Computed values

Calculations on cubic magnesium oxide (Fm-3m) (in shear on (110) along [001], other stresses relaxed) with DFT-r2SCAN yield a stiffness of the softest long-wavelength acoustic wave (at 21% shear strain) of 47.5 GPa and a stiffness of the softest long-wavelength acoustic wave (at 28% shear strain) of 17.0 GPa.
Calculations on an In atom (bonded to 5 O; 3.78 Å from the defect) at an O vacancy holding two H (charge 0; as two H on metals; the missing O was bonded to 4 In; nearest metals In at 1.8 Å, In at 2.4 Å, In at 2.5 Å, In at 3.1 Å and In at 3.7 Å) in amorphous-phase In2O3 with DFT-r2SCAN (remark: such values missed their lab check, which had only other elements; a learned potential made the glass; the sign means little, as η is near 1) yield a quadrupole coupling C_Q of ¹¹⁵In of -127 MHz and a field-gradient asymmetry η of 0.96.
Calculations on the first intermediate in the aqueous cleavage of the Si-O bond of Si(OSiH3)2(OH)-OSiH3 (a cluster model of SiO2) by HF with H3O⁺ (3 further explicit waters, etchant at 1 mol/L, its parts already together, associative path; at this point: adduct) with ωB97M-V/SMD//B3LYP-D4 yield a Si-O Wiberg bond order (bond to the leaving group) of 0.69, an intrinsic atomic orbital charge on the central Si of 1.91 e, an intrinsic atomic orbital charge on the leaving O of -1.02 e and a Si-F Wiberg bond order (new bond) of 0.48.
With DFT-r2SCAN, we obtain for an O atom (bonded to 1 In and 2 Zn; 3.75 Å from the defect) at an O vacancy (charge +2; the missing O was bonded to 1 In and 3 Zn; nearest metals In at 2.2 Å, Zn at 2.3 Å, Zn at 2.4 Å, Zn at 2.5 Å and Ga at 3.6 Å) in a-InGaZnO4 at a low density of 5.24 g/cm³ (remark: not checked against measurements; a learned potential made the glass; includes a lasting rearrangement of the glass; without the cell's charged background, about 0.2 eV higher per unit of positive charge; with the core hole its sign may differ) an initial-state O 1s binding-energy shift (relative to its element's mean in the defect-free film) of -0.45 eV and an initial-state O 1s binding-energy shift (relative to the same atom without the defect) of 0.12 eV.
With DFT-HSE06, we obtain for a Si dangling bond (backed by three Si, a centre of the Pb family) near the interface of interface between Si4O5N2 and Si(001) (0.9 Å into the Si from interface 1, total charge 0, reaction: Si-H + H′2 → Si-H′ + HH′) (remark: one path at one site in one model; this method missed its lab check) an energy of the initial state relative to the neutral passivated site alone and H2 in the gas of 0.55 eV, an energy of the transition state relative to the neutral passivated site alone and H2 in the gas of 2.57 eV and an energy of the final state relative to the neutral passivated site alone and H2 in the gas of 0.64 eV.
With r²SCAN+rVV10, we obtain for Hf0.5Zr0.5O2 in the polar orthorhombic Pca2_1 structure doped with Si at 6.25% of cation sites and containing uncompensated O vacancies at 1.56% of O sites (stress-free, one quasi-random Hf15Zr15Si2O63 cell, single domain, axis 1 the long one and 3 along the polarization as counted from fluorite) (remark: not checked against measurements) a piezoelectric constant e33 of -1.51 C/m², a piezoelectric constant e31 of -1.61 C/m², a piezoelectric constant e32 of -1.32 C/m², a piezoelectric constant e15 of -0.30 C/m² and a piezoelectric constant e24 of 0.72 C/m².
Calculations on In replacing Ga paired with the Ga vacancy (In_Ga–V_Ga) in monoclinic gallium oxide (in its lowest form at each charge) with DFT-HSE06 (remark: the supercell may bias an open shell's anisotropy; not checked against measurements) yield a slope of the formation energy with tensile biaxial strain in the (001) plane (charge -1, Fermi level at the valence band top) of -2 meV/% and a slope of the formation energy with tensile strain under uniaxial stress along [100] (charge -1, Fermi level at the valence band top) of -30 meV/%.
With PBE0-D3(BJ)//ωB97X-D3(BJ), we obtain for the gas-phase dissociative ionization e⁻ + WCl5(OEt) → WCl5 + OEt⁺ (rearranged) + 2 e⁻ (remark: not checked against measurements) a thermochemical threshold energy at 0 K of 9.12 eV.
Calculations on gaseous Mo(PF3)4 (name: tetrakis(trifluorophosphine)molybdenum) with ωB97M-V//ωB97X-D3(BJ) yield a Mo 4d share of the extra electron's orbital in the relaxed anion of 31 %, a P 3p share of the extra electron's orbital in the relaxed anion of 31 %, a Mo 5s share of the extra electron's orbital in the relaxed anion of 11 %, a F 2p share of the extra electron's orbital in the relaxed anion of 7 %, a P 3s share of the extra electron's orbital in the relaxed anion of 7 % and a share of the extra electron's orbital in the relaxed anion that lies outside the free atoms' occupied shells of 12 %.
With B2GP-PLYP-D3(BJ)//ωB97X-D3(BJ), we obtain for the gas-phase dissociative ionization e⁻ + Cu(acac)(OH2) → Cu(OH2)⁺ + acac + 2 e⁻ (acac: acetylacetonato) (remark: not checked against measurements) a thermochemical threshold energy at 0 K of 10.26 eV.
With DFT-r2SCAN, we obtain for tetragonal Hf2Ni2Sn (P4/mbm) (remark: not checked against measurements; the phonons aren't converged; the lattice has imaginary phonons at 295 K in one or more functionals) a product ρλ of resistivity and mean free path (constant mean free path, along a) of 39.1 ×10⁻¹⁶ Ω m², a product ρλ of resistivity and mean free path (constant mean free path, along c) of 8.01 ×10⁻¹⁶ Ω m² and a product ρλ of resistivity and mean free path (constant mean free path, averaged over directions) of 17.0 ×10⁻¹⁶ Ω m².
With DLPNO-CCSD(T)/CBS//B3LYP-D4 plus ωB97M-V/SMD solvation, we obtain for the aqueous cleavage of the B-F bond of [B(OH)3-F]⁻ by OH⁻ (3 further explicit waters, etchant at 1 mol/L, dissociative path) (remark: this method missed its lab check; the change with temperature is unreliable; continuum solvation is poor at so high a charge) a log10 of the Eyring rate per bond in s⁻¹ (80 °C, 1 mol/L of etchant) of 1.4.